First-principles data

monoclinic Rb2Cu2Cl3Br3 [No. 8]; DFT-PBEsol; avg. 1NN shell distance (Rb site): 3.731 Å